Computed values

* trigonal PtAg2CuIn2 [P3m1]: SevenNet-0 (machine-learned potential) (remark: without LO-TO splitting) top zone-centre optical mode 158 cm⁻¹